{"compound": "the product complex of the gas-phase ligand exchange Ir(acac)(cod) + Al(CH3)2Cl → Ir(cod)Cl + Al(acac)(CH3)2", "system": "singlet; acac: acetylacetonate, cod: 1,5-cyclooctadiene", "method": "ωB97X-D3(BJ)", "Ir–O distance (bond broken in the reaction) [angstrom]": 3.37, "Ir-O Mayer bond order (bond broken by the reaction)": 0.00, "Al–Cl distance (bond broken in the reaction) [angstrom]": 2.50, "Al-Cl Mayer bond order (bond broken by the reaction)": 0.47, "Ir–Cl separation for the bond created by the reaction [angstrom]": 2.36, "Mayer bond order of the Ir–Cl bond formed in the reaction": 0.58}